DFT results

Within rev-vdW-DF2, a bilayer of SnSSe (S-Sn-Se from the bottom) in AbC CaB stacking (sites lettered from the bottom, anions in capitals) (remark: not checked against measurements; sensitive to the choice of valence shells) is found to have an energy relative to AbC AbC stacking of 92.12 meV per unit cell and an interlayer spacing between the facing atomic planes of 3.713 Å. Within DD-PBE0 on HSE06 geometries, F on C's site next to vanadium (V, which isn't a vacancy) on Si's site in 4H-SiC (space group P63mc) (4H polytype, charge -1, spin 3/2, on the hexagonal site of Si and the quasi-cubic site of C, about Cs symmetry, nucleus: V with 1 F at 1.97 Å and 3 C at 2.04 to 2.13 Å, part of the defect and with the most spin) (remark: transition-metal guests' couplings missed their lab check; the orbital term is left out, and may be large) is found to have an isotropic ⁵¹V hyperfine coupling a of -43.0 MHz and an axial ⁵¹V hyperfine coupling b (A∥ = a + 2b) of 35.3 MHz. Within r2SCAN+rVV10, a surface Ti atom (bonded to 7 Si, and to N of the adsorbate; 0.2 Å above the adsorbate-free surface's top heavy atom) beside intact adsorbed ZrCp(NMe2)3 on bare C54-phase TiSi2(001) (adsorbed at a surface density of 0.64 × 10¹⁴ per cm²) (remark: the thin slab distorts; the surface is metastable, as it has a lower form; at best metastable, as a reacted form is lower) is found to have a shortest bond length Ti-Si of 2.60 Å, a longest bond length Ti-Si of 2.92 Å and a bond length Ti-N (to the adsorbate) of 2.21 Å. The band of the up-and-down vibration of H bonded to three Ru (one mode per cell) at the reacting site after the step N2H4 → NHNH2* + H* (N2H4 dissociates at a bond to H) on clean Ru(0001) (in-plane cell area of 1.0 nm²) was studied in r2SCAN+rVV10 (remark: not checked against measurements; the product may have lower forms), where its infrared intensity (per cell, field normal to the surface) equals 0.2 km/mol. Within DFT-HSE06, the Ca_Ga–V_Ga complex in β-gallia (charge -1, spin 1/2, on the Ga site with 4 O at a mean 1.84 Å and the Ga site with 6 O at a mean 2.00 Å, about C1 symmetry, nucleus: O with 3 Ga at 1.83 to 1.95 Å, 2.56 Å from the atom with the most spin) is found to have a principal ¹⁷O hyperfine value (smallest in size) of -1.97 MHz, a principal ¹⁷O hyperfine value (middle in size) of -2.06 MHz, a principal ¹⁷O hyperfine value (largest in size) of -8.95 MHz and a core-polarization part of the isotropic ¹⁷O hyperfine coupling of 1.40 MHz. The Al_Si–B_Si complex in β-trisilicon tetranitride (space group P63/m) (most stable geometry for each charge state) was studied in DFT-r2SCAN (remark: not checked against measurements), where its relaxation volume (charge -1, Fermi level at the valence band top) equals -2.1 Å³ and its relaxation volume (charge -1, Fermi level at the conduction band bottom) equals -4.4 Å³. an O vacancy with added 2 F near the interface of orthorhombic HfO2(100) on amorphous SiO2 (0.3 Å into the orthorhombic HfO2 from interface 1) was studied in DFT-HSE06 (remark: one site in one model; includes a wider rearrangement of the stack; not checked against measurements), where its binding energy (positive if bound) relative to 2 free F atoms (charge +1 before and after) equals 8.65 eV. A C atom (in C10H9Ni; bonded to 2 C, and to 3 Mo of the surface) of reacted NiCp2 (split into C10H9Ni (on Mo) and H (on Mo)) on clean Mo(110) (adsorbed at a surface density of 0.89 × 10¹⁴ per cm²) was studied in RPBE ΔSCF on r2SCAN+rVV10 geometries (remark: its lab check passed, but had no case like this; other products may be lower), where its core-level C 1s binding energy (from the Fermi level, calibrated to one measured line) equals 283.68 eV. the surface reaction NH(ads) → H(ads) + N(ads) on Ir(100) was studied in rev-vdW-DF2 (remark: this method missed its lab check), where its activation barrier from the adsorbed reactant equals 1.15 eV. a single Zn adatom at a type-A step edge (square microfacet) of Re(0001) was studied in transition-state theory on RPBE with r2SCAN+rVV10's prefactor (remark: the same calculation in r2SCAN+rVV10 missed its lab check on barriers; only a scale, as the barrier is under 3 kT), where its rate per path of descending the step by a hop (400 °C) equals 1.6e+11 s⁻¹. Within DFT-r2SCAN, an O atom (bonded to 3 In and 1 Zn; 3.40 Å from the defect) at an O vacancy holding one H (charge -1; as H on metal; the missing O was bonded to 2 In and 1 Ga; nearest metals In at 1.8 Å, In at 1.8 Å, Ga at 2.1 Å, In at 3.1 Å and Ga at 3.2 Å) in amorphous In-Ga-Zn oxide (In:Ga:Zn = 4:2:3) (remark: such values missed their lab check; a learned potential made the glass; it may ionize in a larger cell; metals trap two of the electrons, and in HSE06 such forms are almost never as stable as charge +1) is found to have a quadrupole coupling C_Q of ¹⁷O of 2.65 MHz and a field-gradient asymmetry η of 0.35. Hf on Zr's site next to N on O's site in monoclinic ZrO2 (space group P21/c) (charge +2, spin 1/2, on the O site with 3 Zr at a mean 2.09 Å, about C1 symmetry, nucleus: Zr with 7 O at 2.03 to 2.29 Å, 3.12 Å from the atom with the most spin) was studied in DFT-HSE06, where its quadrupole coupling eQVzz/h of ⁹¹Zr equals -34.7 MHz, its field-gradient asymmetry η equals 0.72, its net spin on the atom (in its Voronoi cell) equals 0.011 electrons, its net s spin on the atom (in its PAW sphere) equals 0.003 electrons, its net p spin on the atom (in its PAW sphere) equals 0.001 electrons and its net d spin on the atom (in its PAW sphere) equals 0.006 electrons. the reaction Al(acac)(CH3)2* → Al(acac)(CH3)* + CH3* on Al-terminated Ni2Al3(10-11) (acac: acetylacetonate) was studied in harmonic transition-state theory on r2SCAN+rVV10//rev-vdW-DF2 (remark: the same calculation in rev-vdW-DF2 missed its lab check on barriers), where its log10 of the forward rate constant in s⁻¹ (200 °C) equals 8.4, its log10 of the forward rate constant in s⁻¹ (300 °C) equals 9.1, its log10 of the forward rate constant in s⁻¹ (400 °C) equals 9.5, its log10 of the backward rate constant in s⁻¹ (300 °C, per site at unit coverages) equals 6.1 and its log10 of the reaction probability per collision from the gas (300 °C) equals 0.0. parallel bilayer GaSe with AbbA BccB stacking (2 GPa pressure applied perpendicular to the layers, first letter is the lowest site, anion sites in capitals) was studied in r2SCAN+rVV10 (remark: not checked against measurements), where its interlayer spacing between the facing atomic planes equals 3.012 Å, its electrostatic potential step (vacuum above minus below) equals -32.9 mV, its interlayer shear mode of rigid layers equals 19.0 cm-1, its interlayer breathing mode of rigid layers equals 36.1 cm-1, its mean electrostatic potential at the upper layer's atoms minus the lower's equals -34.0 mV and its electron transfer from the lower layer to the upper equals 1.35 ×10¹² cm⁻². The etch step F2(g) → F (on the site's neighbour Si) + F (on the site's own Si), with the surface's Si-Si (the named bond) parted (the first reaction of F2 near the Si-Si chain bond of (*Si)(*SiH)2SiH) on Si(110) with a monolayer of H (one on each outermost Si atom) (simulation cell of 1.25 nm²) was studied in r2SCAN+rVV10 (remark: its k-points omit Γ, so the gap may be too wide), where its highest occupied level of the slab (before the step, relative to vacuum) equals -5.31 eV and its lowest unoccupied level of the slab (before the step, relative to vacuum) equals -3.23 eV. Os_Ti in tetragonal strontium titanium oxide (space group I4/mcm) (spin-polarized, total moment 2 μB at charge state +2 and 3 μB at charge state +1) was studied in DFT-HSE06 (remark: the carrier changes its orbital on the way; depends on the cell's size; may include a distortion of the host itself; from an extrapolated curve; such barriers missed their lab check, and real ones can be far lower), where its classical capture barrier from the configuration-coordinate curves (hole capture at charge +1) equals 0.05 eV.